formula  case  method  result
transition state of the gas-phase abstraction Ru(MeCp)2 + OH → Ru(cyclo[C(CH2)CHCHCHCH])(MeCp) + H2O  along the doublet reaction coordinate  ωB97X-D3(BJ)  r(C–H) for the bond being broken 1.21 Å; breaking-bond C-H MBO 0.70; d(O–H) of the forming bond 1.34 Å; Mayer bond order (MBO) of the O–H bond being formed 0.34
abstraction reaction CH3 + V(N(CH3)2)4 → V(CH3NCH2)(N(CH3)2)3 + CH4 (gas phase)  -  ωB97X-D3(BJ)  C–H interatomic distance for the bond that reacts in the first reactant 1.10 Å; Mayer bond order (MBO) of the reactive C–H bond in the first reactant 0.94; Hirshfeld charge of V in the first reactant 0.43 e; Hirshfeld partial charge on C at the reaction center of the first reactant -0.07 e